Computed values

PBE against the same mixture predicts that orthorhombic intermetallic Li₂PbSn₂ [Cmmm, #65] (compare: mixture) has a PBE energy relative to the mixture of competing phases of 47 meV/atom.
PBE against the same mixture predicts that hexagonal intermetallic ZrBe₂ [P6/mmm, #191] (compare: mixture) has a PBE energy relative to the mixture of competing phases of 28 meV/atom.